film of tetragonal Sn(110) on orthorhombic ScSi(111), coincidence cell 2
functional: r2SCAN+rVV10
work of separation: 1.62 J m⁻²
smallest cross-interface atomic separation: 2.77 Å
ΔΦ (Sn relative to ScSi): 0.422 eV